First-principles data

## AlGa3InP5 [R3m]
r2SCAN results
hole mass (harmonic mean over directions): 0.316 m_e

## Co2NbTaSi2 [P-4m2]
PBEsol results
remark: doubtful
hole mass (harmonic mean over directions): 0.600 m_e

## AgScO2 [P63/mmc]
r2SCAN results
hole mass (harmonic mean over directions): 1.598 m_e

## AlIn4CuTe8 [P-42m]
r2SCAN results
hole mass (harmonic mean over directions): 0.316 m_e

## Sr5AsP7 [Cm]
PBEsol results
hole mass (harmonic mean over directions): 0.593 m_e
shear modulus (Hill average): 32.26 GPa
Young's modulus (Hill average): 79.26 GPa
Poisson's ratio (Hill average): 0.228
longitudinal speed of sound in a polycrystal: 4.992 km/s

## MgIn2GeO6 [R-3]
r2SCAN results
hole mass (harmonic mean over directions): 1.800 m_e

## AlAg2NaF6 [R-3]
HSE06 results
remark: doubtful
hole mass (harmonic mean over directions): 5.049 m_e

## Mg2HgSSe2 [P3m1]
PBEsol results
hole mass (harmonic mean over directions): 0.212 m_e
shear modulus (Hill average): 15.14 GPa
Young's modulus (Hill average): 41.34 GPa
elastic constant C11: 77.39 GPa
elastic constant C12: 41.73 GPa